Computed values

With scalar-relativistic r2SCAN, we obtain for the isolated neutral Al–Cs diatomic system (lowest electronic state found, spin-unrestricted) an expectation value of S² (0.25 Å apart) of 2.00, an expectation value of S² (0.3 Å apart) of 2.00, an expectation value of S² (0.35 Å apart) of 2.01, an expectation value of S² (0.4 Å apart) of 2.01, an expectation value of S² (0.45 Å apart) of 2.02 and an expectation value of S² (0.5 Å apart) of 6.01. Calculations on the isolated neutral He–Si diatomic system (lowest electronic state found, spin-unrestricted) with scalar-relativistic r2SCAN yield an expectation value of S² (0.6 Å apart) of 2.04, an expectation value of S² (0.7 Å apart) of 2.04, an expectation value of S² (0.8 Å apart) of 2.04, an expectation value of S² (0.9 Å apart) of 2.04, an expectation value of S² (1 Å apart) of 2.03 and an expectation value of S² (1.1 Å apart) of 2.03. Calculations on an isolated pair of neutral Cr and Ni atoms (lowest electronic state found, spin-unrestricted) with scalar-relativistic r2SCAN yield an expectation value of S² (0.6 Å apart) of 6.03, an expectation value of S² (0.7 Å apart) of 6.03, an expectation value of S² (0.8 Å apart) of 6.04, an expectation value of S² (0.9 Å apart) of 6.03, an expectation value of S² (1 Å apart) of 2.14 and an expectation value of S² (1.1 Å apart) of 2.07. With scalar-relativistic r2SCAN, we obtain for the isolated neutral Cr–Y diatomic system (lowest electronic state found, spin-unrestricted) an expectation value of S² (2 Å apart) of 4.34 and an expectation value of S² (2.2 Å apart) of 4.86. Calculations on the isolated neutral Na–Ga diatomic system (lowest electronic state found, spin-unrestricted) with scalar-relativistic r2SCAN yield an expectation value of S² (0.15 Å apart) of 0.00, an expectation value of S² (0.2 Å apart) of 0.00, an expectation value of S² (0.25 Å apart) of 2.01, an expectation value of S² (0.3 Å apart) of 2.01, an expectation value of S² (0.35 Å apart) of 2.01 and an expectation value of S² (0.4 Å apart) of 2.00. Calculations on the isolated neutral Ru–La diatomic system (lowest electronic state found, spin-unrestricted) with scalar-relativistic r2SCAN yield an expectation value of S² (0.35 Å apart) of 0.75, an expectation value of S² (0.4 Å apart) of 0.75, an expectation value of S² (0.45 Å apart) of 0.75, an expectation value of S² (0.5 Å apart) of 0.75, an expectation value of S² (0.6 Å apart) of 8.81 and an expectation value of S² (0.7 Å apart) of 1.76. With scalar-relativistic r2SCAN, we obtain for an isolated pair of neutral O and K atoms (lowest electronic state found, spin-unrestricted) an expectation value of S² (0.8 Å apart) of 0.75, an expectation value of S² (0.9 Å apart) of 0.75, an expectation value of S² (1 Å apart) of 0.75, an expectation value of S² (1.1 Å apart) of 0.75, an expectation value of S² (1.2 Å apart) of 0.75 and an expectation value of S² (1.3 Å apart) of 0.75. Calculations on the isolated neutral F–F diatomic system (lowest electronic state found, spin-unrestricted) with scalar-relativistic r2SCAN yield an expectation value of S² (1.3 Å apart) of 0.00.